Calculated properties

With harmonic transition-state theory on RPBE//rev-vdW-DF2, we obtain for the reaction Rh(EtCp)(cod)* → Rh(cyclo[CH2CH2CHCHCH2CHCHCH])(EtCp)* + H* on Rh(111) precovered with 5.7 NH per nm² (1.57 nm² cell, cod: 1,5-cyclooctadiene) (remark: may be too fast, as any rise to the separated fragments isn't counted; the reactant is unbound in this method, so this means little) a log10(k_f/s⁻¹) at 200 °C of -6.2, a log10(k_f/s⁻¹) at 300 °C of -2.9 and a log10(k_f/s⁻¹) at 400 °C of -0.5.